| formula | symmetry | system | method | remark | result |
|---|---|---|---|---|---|
| CaSn2 | - | (10-10) film, about 12 Å thick | PBEsol | - | a-axis lattice constant 4.481 angstrom; b lattice parameter 5.062 angstrom; mean NN distance 2.966 angstrom; thickness excluding van der Waals radii 10.95 angstrom |
| La2Zn2In3 | P21/m | - | HISS | - | average DOS within approximately ±0.4 eV of the Fermi level 0.299 states/eV per atom |
| LaIrSn | P31m | Zn substituting for Sn, 1 in 9 | r2SCAN+SOC | doubtful: it includes the strain energy of another functional's geometry | substitution energy 1.03 eV |
| CoNiAl5 | Cm | - | r2SCAN | - | average DOS within approximately ±0.4 eV of the Fermi level 0.399 states/eV per atom; degree of spin polarisation around EF -13.10 %; largest local spin magnetic moment μ_spin 0.920 μ_B |
| BaFe2Si2 | I4/mmm | (101) surface, 7.6 Å thin film | LDA | - | calculated bandgap energy 0.00 eV |
| MnRh2Al3 | P4/mmm | - | PET-OMat-S (machine-learned potential) | - | lowest zone-centre optic mode frequency (negative when imaginary) 114.3 cm^-1 |
| BaIrPtGa2 | P4/nmm | (100) surface, 6.6 Å film | r2SCAN | - | mean NN distance 2.646 angstrom; film thickness (nucleus to nucleus) 4.756 angstrom; shortest nearest-neighbor distance 2.443 angstrom |
| Ti2Si3Ge | C2 | - | PET-MAD-S 1.6 (machine-learned potential) | - | E_form -0.48 eV atom⁻¹ |